Calculated properties

GaO (Imm2) by LAK → volume 16 Å³/atom
AuBi (Cmcm) by PBEsol (remark: without LO-TO splitting) → highest zone-center phonon 153 cm-1
cubic Cs2HfBr6 by PBEsol → lowest optical phonon at the zone centre (negative if imaginary) 29.17 cm⁻¹
hexagonal Al3P2As (P6_3mc, #186) by LDA → formation energy -0.5 eV/atom